Simulation summary

| compound | space group | system | theory | remark | result |
|---|---|---|---|---|---|
| HfSiCSn | Pmm2 | - | DFT (PBEsol) | - | reflectance at 589 nm 43.93 %; refractive index at 589 nm 2.761; extinction coefficient at 589 nm 2.356; refractive index at 193 nm 1.698; extinction coefficient at 193 nm 2.123 |
| TaTiNb4Ge4 | P4/m | (110) in-plane biaxial strain of +2.25% | MGGAC | - | density of states within about 0.2 eV of the Fermi level 0.505 states/eV per atom |
| ordered InAl0.5Ga0.5Se3 | R3m | -0.75% uniaxial deformation along [11-20] | DFT-LDA | - | calculated band gap 0.4 eV |
| plutonium disilicide | Cmmm | - | HISS | - | calculated band gap 0.0 eV |
| Cd5OTe4 | I-4m2 | - | PBE0 | - | calculated smallest direct gap 1.829 eV |
| ordered ZrSi0.5Ge0.5O4 | I-4m2 | - | PBEsol+U | - | hole mass (harmonic mean over directions) 2.676 m_e |
| Si2H4O2SSe | Pc | at 3 gigapascals | optB88-vdW | doubtful: the k-points may have missed a band edge, or a crossing of bands | mean electron effective mass 1.05 electron masses |
| TaNb2MoC4 | P-1 | P-1 order | r2SCAN meta-GGA | doubtful: the cells may differ in a second way, such as a distortion that only some of them made, so their differences needn't come from the stated change | density of states within about 0.4 eV of the Fermi level 0.287 states/eV per atom; energy relative to the C2/m order -7.053 meV/atom |